Simulation summary

## cyclo[C(CH2CH3)CH2CH2CHCHCH]* on Mo(111)
r2SCAN+rVV10//rev-vdW-DF2 results
remark: the same calculation in rev-vdW-DF2 missed its lab check
Ead (negative = bound): -2.91 eV
formation energy relative to CH4(g) and H2(g): 5.73 eV